We ran r²SCAN+rVV10 on a surface Si atom (bonded to F and 2 Si, and to F of the adsorbate; 1.5 Å below the adsorbate-free surface's top heavy atom; one of 2 alike) beside reacted SF6 (split into F4S (with no bond to the surface) and 2 × F (on Si)) on silicon (100) surface in the 2×1 reconstruction with one fluorine atom bonded to each dimer atom (adsorbate coverage of 0.85 per nm²) (remark: other products may be lower) and found that its Si-F bond distance is 1.60 angstrom, its silicon–silicon bond length is 2.34 angstrom and its interatomic distance of the Si-F bond (substrate to adsorbate) is 1.58 angstrom.